formula & space group & theory & remark & alloy formation enthalpy from the C2/m parent compounds TlCu$_{3}$Se$_{2}$ and TlCu$_{3}$S$_{2}$ [meV atom⁻¹] \\
\hline
TlCu3SeS & C2/m & HSE06 & doubtful: the cell and its end members may not have kept one structure & 7.687 \\